First-principles data

compound, system, functional, remark, thermochemical threshold Eth(0 K) [eV]
gas-phase ion-pair formation e⁻ + Si(O)Me2 → SiMe2⁺ + O⁻ + e⁻, -, r2SCAN-D4//ωB97X-D3(BJ), not checked against measurements, 12.74
reaction CrO₂F(g) + e⁻ → CrO₂⁺(g) + F(g) + 2e⁻, -, B2GP-PLYP-D3(BJ)//ωB97X-D3(BJ), not checked against measurements; the double hybrid and the other functionals disagree; spin-contaminated, 12.02
gas-phase dissociative ionization e⁻ + CoEt(CO)3 → Co(CO)3 + C2H5⁺ + 2 e⁻, -, PBE0-D3(BJ)//ωB97X-D3(BJ), not checked against measurements; the double hybrid and the other functionals disagree, 9.81
gas-phase dissociative ionization e⁻ + SbCl2(NMe2) → SbCl(NMe2)⁺ + Cl + 2 e⁻, -, ωB97M-V//ωB97X-D3(BJ), not checked against measurements, 10.36
gas-phase dissociative ionization e⁻ + tBuCOOH → (CH3)3CCO2⁺ (as loosely held pieces) + H + 2 e⁻, parent molecule: pivalic acid, B2GP-PLYP-D3(BJ)//ωB97X-D3(BJ), this method's mean absolute error is over its lab check's limit, 10.09
gas-phase DEA reaction CH₂CN + e⁻ → CHCN + H⁻, parent molecule: cyanomethyl radical, PBE0-D3(BJ)//ωB97X-D3(BJ), not checked against measurements, 3.68
gas-phase ion-pair formation e⁻ + Nb(NtBu)H2 → NbH2⁻ + NtBu⁺ (rearranged) + e⁻, -, r2SCAN-D4//ωB97X-D3(BJ), not checked against measurements; the double hybrid and the other functionals disagree, 10.34
gas-phase dissociative electron attachment e⁻ + Mo(EtCp)(CO) → Mo(EtCp)⁻ + CO, -, PBE0-D3(BJ)//ωB97X-D3(BJ), not checked against measurements, 1.49
gas-phase Ni(CO)₂⁺ production via e⁻ + Ni(CO)₂(PH₃) → Ni(CO)₂⁺ + PH₃ + 2e⁻, -, CCSD(T)//ωB97X-D3(BJ), not checked against measurements; a large triples correction, 9.08
gas-phase dissociative electron attachment e⁻ + SiH2(iBu) → SiH(iBu)⁻ + H, -, CCSD(T)//ωB97X-D3(BJ), not checked against measurements, 2.04
the gas-phase dissociative ionization e⁻ + MoF5(NCO) → MoF4(NCO) + F⁺ + 2 e⁻, -, ωB97M-V//ωB97X-D3(BJ), not checked against measurements, 20.80
dissociative electron attachment to gas-phase B(CF₃) giving CF₃⁻ and B, -, r2SCAN-D4//ωB97X-D3(BJ), not checked against measurements, 1.54
"dissociative electron ionisation of isolated AlH₂(SH) (products: AlH₂, SH⁺, 2 e⁻)", -, CCSD(T)//ωB97X-D3(BJ), not checked against measurements, 14.47
gas-phase dissociative electron attachment e⁻ + ZnEt(OSiMe3) → Zn(OSiMe3) + C2H5⁻, -, r2SCAN-D4//ωB97X-D3(BJ), not checked against measurements, 3.22
dissociative electron capture by CuF(NH₂) in the gas phase giving CuF + NH₂⁻, -, CCSD(T)//ωB97X-D3(BJ), not checked against measurements, 1.84
gas-phase dissociative electron attachment e⁻ + PhPO3H2 → Ph⁻ + PO(OH)2, parent molecule: phenylphosphonic acid, B2GP-PLYP-D3(BJ)//ωB97X-D3(BJ), not checked against measurements, 3.31
reaction SnH₃(SH)(g) + e⁻ → SnH₃⁻(g) + SH(g), -, ωB97M-V//ωB97X-D3(BJ), not checked against measurements, 1.24
the gas-phase dissociative ionization e⁻ + InHEt → InEt⁺ + H + 2 e⁻, -, ωB97M-V//ωB97X-D3(BJ), not checked against measurements, 8.43
the gas-phase dissociative ionization e⁻ + Et2S2 → CH3CH2S⁺ (rearranged) + CH3CH2S + 2 e⁻, parent molecule: diethyl disulfide, B2GP-PLYP-D3(BJ)//ωB97X-D3(BJ), not checked against measurements, 9.87
the gas-phase ion-pair formation e⁻ + AlCl2(OiPr) → AlCl(OiPr)⁺ (rearranged) + Cl⁻ + e⁻, -, PBE0-D3(BJ)//ωB97X-D3(BJ), not checked against measurements, 8.47
I atom elimination from SiClI₃ upon gas-phase electron capture to leave the SiClI₂⁻ anion, -, CCSD(T)//ωB97X-D3(BJ), not checked against measurements, -0.33
gas-phase dissociative ionization e⁻ + AlH(NEtMe2) → AlH + NEtMe2⁺ + 2 e⁻, -, B2GP-PLYP-D3(BJ)//ωB97X-D3(BJ), not checked against measurements, 8.30
gas-phase ion-pair formation e⁻ + GeH3Me → GeH2Me⁺ + H⁻ + e⁻, -, ωB97M-V//ωB97X-D3(BJ), not checked against measurements, 10.04
the gas-phase dissociative electron attachment e⁻ + SiF3(hfac) → SiF2(hfac)⁻ + F, hfac: hexafluoroacetylacetonato, B2GP-PLYP-D3(BJ)//ωB97X-D3(BJ), not checked against measurements, 2.24
gas-phase dissociative ionization e⁻ + SnMe3I → SnMe3⁺ + I + 2 e⁻, -, CCSD(T)//ωB97X-D3(BJ), not checked against measurements, 9.40
the gas-phase dissociative ionization e⁻ + AlH2(SiH3) → AlH(SiH3)⁺ + H + 2 e⁻, -, PBE0-D3(BJ)//ωB97X-D3(BJ), not checked against measurements, 10.00
gas-phase dissociative electron attachment e⁻ + HfCp2(OH)2 → HfCp(OH)2 + Cp⁻, -, ωB97M-V//ωB97X-D3(BJ), not checked against measurements, 1.95
"dissociative electron ionisation of isolated TaO(NH₂)₃ (products: TaO(NH₂)₂, NH₂⁺, 2 e⁻)", -, r2SCAN-D4//ωB97X-D3(BJ), not checked against measurements, 15.38
gas-phase dissociative ionization e⁻ + AlMe3(thf) → AlMe2(thf)⁺ + CH3 + 2 e⁻, thf: tetrahydrofuran, r2SCAN-D4//ωB97X-D3(BJ), not checked against measurements, 7.96
the gas-phase ion-pair formation e⁻ + WOCl2 → WOCl⁺ + Cl⁻ + e⁻, -, PBE0-D3(BJ)//ωB97X-D3(BJ), not checked against measurements; a ground state's spin is unsure, 9.65
gas-phase reaction e + AlOF₂ → AlOF + F⁺ + 2e, -, PBE0-D3(BJ)//ωB97X-D3(BJ), not checked against measurements, 22.38
gas-phase ion-pair formation e⁻ + AlMe2(SiH3) → AlMe(SiH3)⁺ + CH3⁻ + e⁻, -, B2GP-PLYP-D3(BJ)//ωB97X-D3(BJ), not checked against measurements, 9.54